Calculated properties

1. bare copper(111) versus amorphous SiO2, OH coverage 4.1 nm⁻², initial uptake of TaCl5 with no inhibitor, precursor partial pressure 10 Pa: transition-state theory on optB88-vdW//r2SCAN+rVV10 (no better than guessing on published processes) (remark: r2SCAN+rVV10 missed its lab check on sticking probabilities; first steps on ideal surfaces, not a film's selectivity; one patch of a glass that a learned potential made; the limits are for a further step that takes 1 s or no time; the slab has a lower form; this approach missed its lab check on selectivity) lower bound on log10(r_uptake on Cu(111) / r_uptake on SiO2) at 250 °C -4.8, lower bound on log10(r_uptake on Cu(111) / r_uptake on SiO2) at 400 °C -7.4, lower bound on log10(r_uptake on Cu(111) / r_uptake on SiO2) at 550 °C -8.9, log10(uptake rate on Cu(111) / uptake rate on SiO2) at 250 °C, upper limit 0.0, log10(uptake rate on Cu(111) / uptake rate on SiO2) at 400 °C, upper limit 0.0, log10(uptake rate on Cu(111) / uptake rate on SiO2) at 550 °C, upper limit -0.1